First-principles data

* GeS2 with an amorphous structure, reaction S-S + HCl → S-Cl + H-S of one molecule with one S-S bond, at one 2.06 Å bond picked for a low product, with the attacked S bonded to 1 S and 1 Ge, and the leaving S to 1 S and 1 Ge at an angle of 114° to the bond, with the molecule beside it, before it reacts: r2SCAN+rVV10 (remark: a learned potential made the glass) net charge on the attacked S by Bader partitioning -0.29 e, Bader charge q(S) of the leaving atom -0.30 e, net atomic charge of the molecule's Cl from Bader analysis -0.37 e, QTAIM charge of the transferred H atom 0.32 e